Computed values

Formula	Symmetry	Case	Functional	Remark	Result
gas-phase dissociative electron attachment e⁻ + AlH(OMe)2 → Al(OMe)2 + H⁻	-	-	PBE0-D3(BJ)//ωB97X-D3(BJ)	not checked against measurements	thermochemical threshold energy at 0 K 2.87 eV
SiCl₂I* → SiClI* + Cl* step on the Si-terminated RhSi(011) slab (MnP prototype, axes b < a < c)	-	-	rev-vdW-DF2	the saddle has no imaginary mode on a rigid slab	Si-Cl distance in the transition state (breaking bond) 2.29 Å; net Bader charge on the adsorbate in the transition state -0.09 e; zero-point correction to the forward barrier -0.01 eV
a-HfO₂ with a surface OH coverage of 6.7 per nm²	-	reaction O-[C3H9Si]* + MoCl5 → O-MoCl4* + [C3H9Si]Cl at a full inhibitor layer of (dimethylamino)trimethylsilane (bound by SiMe3(NMe2) + H* → SiC3H9* + C2H7N; 2.5 per nm²), less one molecule per cell,, lateral cell area 1.19 nm², under 10 Pa of gas	transition-state theory on HSE06-D3(BJ)//r2SCAN+rVV10	not checked against measurements; one patch of a glass that a learned potential made; other bonds change too; with estimated vibrations	log10 of the rate constant of the reaction from the adsorbed state in s⁻¹ (400 °C) -5.9
polar Pca2₁ phase of ZrO₂ with 12.5 cat.% La and 12.5 cat.% Ta	-	0 GPa, one Zr₂₄La₄Ta₄O₆₄ quasirandom supercell, lowest of the unconstrained ferroelectric switching paths found, 32 formula units	r2SCAN+rVV10	the polar phase is strongly distorted	volume per cation site (at the transition state) 35.65 Å³; calculated band gap (at the transition state) 4.19 eV
AlH₂(Me-amd) adsorbed on the Ru(0001) surface	-	Me-amd: N,N'-dimethylacetamidinate	rev-vdW-DF2	this method missed its lab check; some starts fell apart, so it may be short-lived	adsorption energy (negative if bound) -3.61 eV; formation energy (against Al(s), CH4(g), NH3(g) and H2(g)) 0.50 eV
a-SiO₂ with a surface OH coverage of 4.1 per nm²	-	reaction O-H* + Hf(NEtMe)4 → O-Hf(NEtMe)3* + HNEtMe (Hf(NEtMe)4 = tetrakis(ethylmethylamido)hafnium) at a full inhibitor layer of acetic acid (bound by AcOH + OH* → C2H3O2* + H2O; 3.4 per nm²), less one molecule per cell,, in-plane cell area 1.45 nm²	r2SCAN+rVV10	not checked against measurements; one patch of a glass that a learned potential made; the separated products may be too high; the slab has a lower form	reaction energy (from the separated reactants to the separated products) -1.48 eV
hydrogenated amorphous SiC with 42 atomic percent hydrogen (simulated as Si₄₀C₄₄H₆₀)	-	one HCl molecule, one cell, at the bottleneck, ring composition Si10C10, d(center–nearest atom, pristine glass) = 1.63 Å, contact d_min = 1.46 Å (H···H)	r2SCAN+rVV10	not checked against measurements; the glass is a bond-switching model; for the intact gas, which may also react with the glass	barrier to permeation (highest point of the easiest path through the glass, relative to the free gas) 2.15 eV; barrier to diffusion (highest point of the easiest path through the glass, relative to the lowest site) 2.68 eV; zero-point correction to the barrier to permeation 0.07 eV
gaseous SiHMeCl⁻	-	singlet, anion of: chlorohydrido(methyl)silicon	ωB97X-D3(BJ)	-	Si-H distance (center to ligand) 1.538 Å; Si-C distance 1.940 Å; Si-Cl distance 2.248 Å; C-Si-Cl angle 96 degrees; C-Si-H angle 96 degrees; Cl-Si-H angle 94 degrees
gas-phase reaction Si(NHMe)(OMe)3 → SiH(OMe)3 + HN=CH2	-	-	PBE0-D3(BJ)	not checked against measurements	activation enthalpy at 298 K (one step) 320.6 kJ/mol; activation entropy at 298 K and 1 bar (one step) -35 J/(mol K)
molybdenum (Mo)	Im3̄m, #229	Sb_Mo at the unstable stacking fault along the 1/2[111̄] slip path on (112)	DFT (r2SCAN)	not checked against measurements	segregation energy (on the site nearest the fault plane, negative if bound) -0.968 eV
interstitial H in amorphous In-Ga-Zn-O with an In:Ga:Zn atomic ratio of 2:1:3	-	mean over O sites whose first shell is 1 In + 2 Ga	DFT (r2SCAN)	a learned potential made the glass; not checked against measurements	energy relative to the average O site (charge +1) -0.04 eV
β-Si3N4	P63/m	Ge on Si's site, charge -1, spin 1/2, about Cs symmetry, nucleus: Si with 4 N at 1.71 to 1.74 Å, 5.88 Å from the atom with the most spin, mean of 2 alike	PBEsol on HSE06 geometries	this charge is never the stable one; the isotropic part lacks core polarization	isotropic ²⁹Si hyperfine coupling a -20.7 MHz; axial ²⁹Si hyperfine coupling b (A∥ = a + 2b) -0.89 MHz
bilayer of WSSe (S-W-Se from the bottom) on MoSe2 in AbA AcA stacking	-	anion positions in capital letters, lowest plane first, strained to remove the lattice mismatch	optB86b-vdW	not checked against measurements	electrostatic potential step (vacuum above minus below) 683.4 mV
pseudomorphic Ni film on Al(111)	-	-	DFT-PBEsol	the same calculation in r2SCAN+rVV10 missed its lab check on wetting	energy per atom to add monolayer 1 from the unstrained bulk metal (negative if it wets) 0.17 eV; energy per atom to add monolayer 2 from the unstrained bulk metal 0.61 eV; energy per atom to add monolayer 3 from the unstrained bulk metal 0.35 eV; change in surface energy from the first monolayer, against the bulk metal 0.39 J/m²; binding energy per atom of the first monolayer against free atoms (positive if bound) 5.29 eV; energy per atom to bury the first monolayer under the substrate's top layer -0.90 eV
wz-ZnO with Mg on 25% of all cation sites, ordered into alternate cation layers along c	-	unstrained Zn₃₆Mg₁₂O₄₈ supercell	hybrid DFT (HSE06)	not checked against measurements	longitudinal sound speed along c at open circuit 6.74 km/s
β-Ga₂O₃ (space group C2/m) doped with 9.5×10²⁰ cm⁻³ Si substituting for 2.5% of the Ga	-	r2SCAN cell dimensions of the dopant-free crystal, periodic neutral dopants on 4-coordinate sites with O ligands, spin-orbit effects excluded	TASK on r2SCAN geometries	not checked against measurements	band velocity relative to the undoped band's (corrected for the array's band folding, at the Fermi surface) 0.99; spectral weight kept by the unfolded band (at the Fermi surface) 99 %; share of the band on Si (at the Fermi surface) 0.4 %; share of the band on the replaced atom before doping (at the Fermi surface) 1.3 %
additional nickel atom in the amorphous Ni₅₀Zr₅₀ matrix	-	atom relaxed after insertion at the largest voids, unweighted mean over sites	DFT (r2SCAN)	this method missed its lab check; a learned potential made the glass; some hops end in hardly any well; single hops understate the barrier to diffusion	barrier of the easiest single hop 0.73 eV
free-standing hexagonal BN monolayer with one B atom replaced by Mo	-	-	r2SCAN+rVV10 with spin–orbit coupling	the electrons may not be bound; such values missed their lab check	transition level above valence band (0/-1) 4.59 eV; transition level relative to the vacuum level (0/-1) -1.45 eV
single Cd atom on a freestanding h-BN sheet, one layer thick, with a divacancy	-	transition state for permeation through the layer	r2SCAN+rVV10	-	deformation energy of the sheet 1.38 eV
MoSi2	I4/mmm	C11b structure, in compression along [110], other stresses relaxed	DFT (r2SCAN)	past the first instability in r2SCAN	transverse strain (along [001], at 16% compressive strain) 6.4 %; transverse strain (along [001], at 18% compressive strain) 8.9 %; transverse strain (along [001], at 19% compressive strain) 10.4 %; transverse strain (along [001], at 20% compressive strain) 12.5 %
isolated neutral Be–Na atom pair	-	lowest-lying state found, measured from the free-atom dissociation limit	scalar-relativistic Hartree-Fock	not checked against measurements	interaction energy (0.6 Å apart) 92.84 eV; interaction energy (0.7 Å apart) 55.65 eV; interaction energy (0.8 Å apart) 35.00 eV; interaction energy (0.9 Å apart) 23.26 eV; interaction energy (1 Å apart) 16.39 eV; interaction energy (1.1 Å apart) 12.18 eV
gaseous SnMeF3⁻	-	doublet, anion of: trifluoro(methyl)tin	ωB97X-D3(BJ)	-	lowest Hirshfeld spin population on one F atom 0.03; highest Hirshfeld spin population on one F atom 0.12
bare C54-TiSi2(001)	-	MoO2Cl2 adsorbed on a full inhibitor layer of (dimethylamino)trimethylsilane (bound by SiMe3(NMe2) → SiC3H9* + C2H6N*; 1.3 per nm²), less one molecule per cell,, 1.57 nm² cell	rev-vdW-DF2//r2SCAN+rVV10	not checked against measurements; its electronic state is in doubt; the slab has a lower form	molecular adsorption energy (negative if bound) -5.08 eV
elementary step SiH₃SiH₂* + * → SiH₃* + SiH₂* on Si-terminated Mo₃Si(110)	-	-	harmonic transition-state theory on optB88-vdW//rev-vdW-DF2	the same calculation in rev-vdW-DF2 missed its lab check on barriers	log10 of the backward rate constant in s⁻¹ (300 °C, per site at unit coverages) 7.4